First-principles data

Measurements on unstrained Y2O3 (Ia-3) find a band gap of 5.6 eV (approximate).
Task: estimate the WC result for A-type yttrium(III) oxide (space group #164) (+1.5% uniaxial strain along [1-100]).
Answer: theoretical energy gap 4.09 eV

Q: What does vdW-DF-cx give for Ge1 Hg2 P4 Sn1 (space group #82)?
A: The theoretical energy gap is 0.00 eV.

Task: estimate the sX-LDA result for Br3F (space group Cmc21).
Answer: theoretical energy gap 2.48 eV

Q: What does HSE06 hybrid DFT give for Ca4Pt2FeNiN2 (space group I4/mmm) (remark: doubtful)?
A: The theoretical energy gap is 0.00 eV.

Q: What does DD-RSH-CAM give for F3 Fr1 K2 (space group #164)?
A: The theoretical energy gap is 10.84 eV.

Task: estimate the HSE06 hybrid DFT result for wolframite-type ScTaO4 (space group P2/c) (-0.75% biaxial strain in the (010) plane).
Answer: theoretical energy gap 5.86 eV

Q: What does HSE06 hybrid DFT give for Cs1 Ir1 Se2 (space group #194) (on the lattice of CsIrS2)?
A: The theoretical energy gap is 1.99 eV.

Task: estimate the SCAN+rVV10 result for Al1 Au2 In1 (space group #123).
Answer: theoretical energy gap 0.00 eV